Calculated properties

Calculations on MgNb2O5 (space group No. 63) (keeping the MgTi2O5 lattice) with DFT-r2SCAN yield an average nearest-neighbor distance ⟨d_NN⟩ of 1.930 Å and a mean distance between the niobium site and the 6 closest atoms of 2.039 Å.
Calculations on Ba2CrNbS5O (space group No. 107) with DFT-r2SCAN (remark: not the ground state; doubtful: the cell and its end members may not have kept one structure) yield a mixing enthalpy with respect to Fm-3m Ba2CrNbO6 and Fm-3m Ba2CrNbS6 of 38.88 meV atom⁻¹.
With DFT-PBEsol, we obtain for Ba2ZrNbO6 (space group No. 225) a frequency of the lowest Γ-point optical mode (negative values denote imaginary frequencies) of 104.9 cm^-1, a λ_e-ph of 0.181 and an electron mean free path λ (300 K) of 15.35 nm.
With AM05, we obtain for Mg4LaAg (space group P4/mmm) (remark: without LO-TO splitting) a highest Γ-point phonon frequency of 249 cm^-1.
Calculations on Rh2CdSn3 (space group No. 69) with DFT-HSE06 yield a compression modulus of 108 GPa.
Calculations on Y2Sc3In2N7 (space group No. 160) (-3% biaxial strain parallel to (0001)) with DFT-HSE06 yield a theoretical direct band gap of 2.025 eV, a strain-induced change in total energy of 33.66 meV atom⁻¹ and an avg. in-plane stress (+ = tension) of -15.02 GPa.
Calculations on ordered Al0.5In0.5Te0.5S2.5 (space group No. 1) (keeping the InGaTeS5 lattice) with DFT-r2SCAN (remark: without LO-TO splitting) yield a highest Γ-point phonon frequency of 486 cm^-1.
With DFT (LDA), we obtain for magnesium fluorotitanate (MgTiF6) (space group No. 225) (remark: doubtful) an electron band mass of 5.26 m0.
With rev-vdW-DF2, we obtain for inverse spinel Zn2SnO4 (space group Imma) an average volume per atom of 12.1 Å^3/atom.
Calculations on V3IrRh2 (space group No. 12) with PET-OMat-S (machine-learned potential) yield a compression modulus of 226 GPa.
With DFT (LDA), we obtain for InHBr (space group Immm) (remark: doubtful: it includes the strain energy of another functional's geometry) a formation enthalpy of -0.51 eV/atom.
Calculations on Sc2BiO2 (space group No. 139) with SevenNet-0 (machine-learned potential) yield a compression modulus of 65 GPa.
With DFT-HSE06, we obtain for WZ indium monophosphide a frequency of the lowest Γ-point optical mode (negative values denote imaginary frequencies) of 55.94 cm^-1.
With DFT-r2SCAN, we obtain for Ag2CoAl3 (space group P4/mmm) a magnetization M of 0.13 μB/atom.
Calculations on BaCuZnSn (space group No. 160) with DFT-r2SCAN yield a formation enthalpy of -0.29 eV/atom.
With DFT-r2SCAN, we obtain for HfIrCo4 (space group F-43m) a largest local magnetic moment (spin contribution) of 1.849 μB.